Computed values

Task: estimate the DFT-r2SCAN result for NiPt in P4/mmm.
Answer: volume 13.1 Å³ per atom